Compound; Functional; Remark; Reaction enthalpy for bond cleavage at 298 K [kJ/mol]
the gas-phase reaction VI2 → VI + I; CCSD(T)//PBE0-D3(BJ); "the program warned about an electronic state; a large T1 diagnostic"; 328.9
gas-phase reaction GeCl3(StBu) → GeCl3 + StBu; CCSD(T)//PBE0-D3(BJ); not checked against measurements; 306.8